Calculated properties

With HSE06+D3(BJ), we obtain for C2MgN2Se2 (P21/c) a calculated band gap Eg of 4.0 eV.
With DFT-HSE06, we obtain for C2H4N2NiS4 (P21/c) a calculated band gap Eg of 3.2 eV.
With WC, we obtain for Nb2V3Ru3 (Cmmm, #65) a calculated band gap Eg of 0.0 eV.
With DFT-HSE06, we obtain for Ba2AlO4 (I4/mmm, #139) (on the lattice of Ba2InO4) a calculated band gap Eg of 0.0 eV.
Calculations on CdHg3STe3 (Pmm2, #25) with DFT-HSE06 yield a calculated band gap Eg of 0.3 eV.
With DFT-r2SCAN, we obtain for Ge4SO7 (R3, #146) (remark: doubtful: two programs disagree under PBEsol) a calculated band gap Eg of 0.8 eV.
Calculations on C6H4ClBi3 (P-1) with rVV10 (remark: doubtful: the gap is so narrow that the bands may be crossed or inverted) yield a calculated band gap Eg of 0.1 eV.
With PBEsol+DMFT, we obtain for Y2Co5As2 (P4/mmm, #123) (on the lattice of Y2Co5P2) a calculated band gap Eg of 0.0 eV.
With DFT-HSE06, we obtain for Ti2Ni12Si7 (P-3) a calculated band gap Eg of 0.0 eV.
With HSEsol+SOC, we obtain for Ca2ZrTaO6 (Fm-3m, #225) a calculated band gap Eg of 0.0 eV.
Calculations on Ca3Fe2PbO9 (P-3m1, #164) with DFT-PBEsol yield a calculated band gap Eg of 0.0 eV.
Calculations on SbTl3 (Pm-3m, #221) with r2SCAN+SOC yield a calculated band gap Eg of 0.0 eV.